{"formula": "Ba₂BiZnO₆", "sg": "Fm3̄m, cubic", "xc": "DFT (r2SCAN)", "mean Bader basin volume (Ba) [Å³]": 22.1, "mean Bader basin volume (Bi) [Å³]": 12.0, "mean Bader basin volume (Zn) [Å³]": 8.1, "mean Bader basin volume (O) [Å³]": 13.2}
{"formula": "TiAu₃Zn₅", "sg": "P6₃/mcm, hexagonal", "xc": "DFT (r2SCAN)", "field gradient Vzz (Ti) [×10²¹ V/m²]": -2.12, "field gradient's asymmetry (Ti)": 0.00, "quadrupole coupling size (Ti) [MHz]": 12.6, "highest NQR line (Ti) [MHz]": 2.71}
{"formula": "KCdP", "sg": "P4/nmm", "xc": "r2SCAN+rVV10", "nearest neighbours (Cd–P) [Å]": 2.72, "nearest neighbours (K–P) [Å]": 3.35}
{"formula": "Cr5Te2Se6", "sg": "C2/m", "xc": "DFT (r2SCAN)", "magnetisation [T]": 0.59, "spin polarisation at Fermi level [%]": 73}
{"formula": "CsAuAl₂Br₈", "sg": "R3̄, rhombohedral", "xc": "r2SCAN+rVV10", "electron mass (in the ab plane) [m_e]": 0.49, "electron mass (along c) [m_e]": 0.81}
{"formula": "LaPt₂SnSi", "sg": "P4/nmm, tetragonal", "xc": "DFT (r2SCAN)", "mean Bader charge (La) [e]": 1.67, "mean Bader charge (Pt) [e]": -1.43, "mean Bader charge (Sn) [e]": 0.34, "mean Bader charge (Si) [e]": 0.85}
{"formula": "BaAu₂AlGe", "sg": "P4/nmm, tetragonal", "xc": "DFT (r2SCAN)", "interband ε2 (0.5 eV)": 45, "interband ε2 (0.75 eV)": 34, "interband ε2 (1 eV)": 21, "interband ε2 (1.25 eV)": 15, "interband ε2 (1.5 eV)": 18, "interband ε2 (2 eV)": 16}
{"formula": "SrBi2O(BO3)2", "sg": "P63/m", "xc": "r2SCAN shifted to the HSE06 gap+SOC", "refractive index at 589 nm (across c)": 2.30, "refractive index at 589 nm (along c)": 2.20}